DFT results

SnF3 [P42/mcm] was studied in HSE06 hybrid DFT, where its theoretical bandgap equals 4.04 eV. LiCu2VO4 [I-42m] (temperature: 300) was studied in Boltzmann equation in PET-MAD, on a structure that the potential relaxed and DFT didn't, where its average phonon linewidth as a percentage of frequency at 300 K from a BTE calculation with a machine learning potential (MLP) equals 47.99 %. SrSbSe2F [Pca21] was studied in r2SCAN+rVV10, where its net magnetization equals 0.00 μ_B/atom. Ni3ZnN [Cmcm] was studied in r2SCAN meta-GGA, where its cell volume per atom equals 10.2 Å3/atom.